Computed values

H-saturated Si(100)-2×1 (two H per dimer, one on each Si), band of the C-H stretch of CH2 bonded to C and N (the lower in wavenumber of 2 such; one mode per cell) at the reacting site after the step Si-H* + Hf(NEtMe)4 → Si-NEtMe* + HfH(NEtMe)3, cell area 1.2 nm² by PBEsol (remark: the product may have lower forms) → ω_harm 2854 1/cm
a-SiO2 (4.1 OH/nm²), band of the antisymmetric Si-O stretch of O bonded to C and Si (mixed with the skeletal bend at Si bonded to C and three O; one mode per cell) at the reacting site after the step O-H* + SiPh(OMe)3 → O-SiPh(OMe)2* + MeOH, cell area 1.5 nm² by rev-vdW-DF2 (remark: such values missed their lab check in r2SCAN+rVV10; one small patch, and a learned potential made the glass; the product may have lower forms) → ω_harm 810 1/cm
β-Si3N4(0001) covered with NH2 (6.0 nm⁻²) and NH (6.0 nm⁻²), band of the antisymmetric N-H stretch of weakly hydrogen-bonded NH2 bonded to Hf and Si (one mode per cell) at the reacting site after the step N-H* + Hf(OMe)4 → N-Hf(OMe)3* + MeOH, cell area 1.5 nm² by r²SCAN+rVV10 (remark: such values missed their lab check in r2SCAN+rVV10; the product may have lower forms) → ω_harm 3593 1/cm, harmonic frequency with H replaced by D 2648 1/cm